First-principles data

When LiBaInO3 in P21/m is calculated with r2SCAN meta-GGA, the atomic volume is 14.2 Å³/atom.
We ran r2SCAN+rVV10 on monoclinic C7H2BrCl2N in #14 and found that its distance between the nearest carbon and hydrogen atoms is 1.08 Å, its distance between the nearest carbon and nitrogen atoms is 1.16 Å, its nearest-neighbour spacing d(C–C) is 1.38 Å, its distance between the nearest carbon and chlorine atoms is 1.71 Å and its distance between the nearest carbon and bromine atoms is 1.88 Å.
When orthorhombic IrCu2Al4 in #65 is calculated with r2SCAN meta-GGA, the average volume of iridium atoms by Bader partitioning is 33.2 Å3, the average volume of copper atoms by Bader partitioning is 19.3 Å3 and the average volume of aluminum atoms by Bader partitioning is 7.1 Å3.
When rhombohedral ZrP2Se6 in #146 is calculated with HSE06 hybrid DFT, the computed lowest direct bandgap is 2.32 eV and the computed Eg (with SOC) is 2.22 eV.
When RhPtCuZn in F-43m is calculated with r2SCAN meta-GGA, the electronic density of states N(EF) with SO coupling is 0.77 per eV per atom and the SOC-corrected cohesive energy is 4.22 eV per atom.
When tetragonal Ca2Pt4ZnAl3 in #115 is calculated with r2SCAN meta-GGA, the interband contribution to ε2 at 3 eV is 7.6 and the interband contribution to ε2 at 5 eV is 6.1.
We ran HSE06 hybrid DFT on monoclinic MgV3O(PO4)3 in #11 and found that its computed lowest direct bandgap is 2.47 eV.
When La2MgSn in P4/mmm is calculated with r2SCAN meta-GGA, the real part of the dielectric constant at a wavelength of 633 nm is -1.7 and the imaginary part of the dielectric function at 633 nm is 19.